DFT-r2SCAN predicts that NbMoN2 (space group P-3m1) (at 15 GPa) has a density of states N(E) averaged over approximately E_F ± 0.2 eV of 0.349 states/eV per atom.

DFT-PBEsol gives ZrCu (space group Pm3̄m) a density of states N(E) averaged over approximately E_F ± 0.2 eV of 1.365 states/eV per atom and an average Fermi velocity of 2.975 10⁵ m/s.

DFT-r2SCAN predicts that HfWN2 (space group P-6m2) (+1.5% uniaxial strain along [1-100]) has a density of states N(E) averaged over approximately E_F ± 0.2 eV of 0.309 states/eV per atom, a total energy per atom referenced to zero strain of 1.708 meV atom⁻¹ and a σ (uniaxial, tension positive) of 3.251 GPa.

DFT-r2SCAN predicts that GeMo3C3Sn (space group P3m1) (at 20 GPa) has a density of states N(E) averaged over approximately E_F ± 0.2 eV of 0.507 states/eV per atom.

rSCAN gives Nb6CN2 (space group P-3m1) (remark: doubtful: the average over energy may be far from the value at the Fermi level itself, and can even change the other way) a density of states N(E) averaged over approximately E_F ± 0.2 eV of 0.410 states/eV per atom.

DFT-PBE predicts that HfNb2N3 (space group P-3m1) has a density of states N(E) averaged over approximately E_F ± 0.2 eV of 0.425 states/eV per atom.

DFT-PBE predicts that W2CO (space group P-6m2) (on the lattice of Nb2CO) has a density of states N(E) averaged over approximately E_F ± 0.2 eV of 0.443 states/eV per atom and an average Fermi velocity of 5.360 10⁵ m/s.

DFT-r2SCAN predicts that TiNiAl2 (space group Pmc21) (+3% biaxial strain in the (100) plane) has a density of states N(E) averaged over approximately E_F ± 0.2 eV of 0.760 states/eV per atom.

AM05 gives MnTiBa₂Sb₄ (space group I4̄m2) (remark: doubtful) a density of states N(E) averaged over approximately E_F ± 0.2 eV of 0.534 states/eV per atom, a spin polarization near E_F of -79.99 % and a largest single-site spin moment (m_max) of 3.592 μB.

DFT (LDA) predicts that TiBi₂ZnO₆ (space group P4/mmm) has a density of states N(E) averaged over approximately E_F ± 0.2 eV of 0.062 states/eV per atom and a ΔE relative to P4mm of 120.0 meV atom⁻¹.

DFT-r2SCAN predicts that NiCo₂Fe (space group P4mm) (constrained to the FeCo₂Pd lattice) has a density of states N(E) averaged over approximately E_F ± 0.2 eV of 0.899 states/eV per atom, an average Fermi velocity of 3.190 10⁵ m/s, a spin polarization near E_F of -72.67 % and a largest single-site spin moment (m_max) of 3.070 μB.

GFN1-xTB (tight binding) predicts that SbB₃N₄ (space group P6̄m2) (constrained to the AlB₃N₄ lattice) (remark: doubtful: it relaxed to a cell whose proportions differ from the given one's by over 8%) has a density of states N(E) averaged over approximately E_F ± 0.2 eV of 0.133 states/eV per atom.